Compound, Case, Theory, Remark, Binding energy E_b of the chromium 2p3/2 level with respect to the vacuum level of the surface without adsorbates (calibrated to one measured line) [eV]
"hydroxylated monoclinic HfO2(-111), with 2.3 terminal OH and 2.3 bridging OH per nm²", "Cr atom (in C5CrO5; bonded to 5 C, and to O of the surface) of the adsorbed product of the step Cr(CO)6 → Cr(CO)5* + CO, coverage 0.76 per nm²", r²SCAN ΔSCF on r²SCAN+rVV10 geometries, "its lab check passed, but had no case like this; its calibration, in a metal, may not carry over; the product may have lower forms; less sure for a transition metal in a compound", 580.34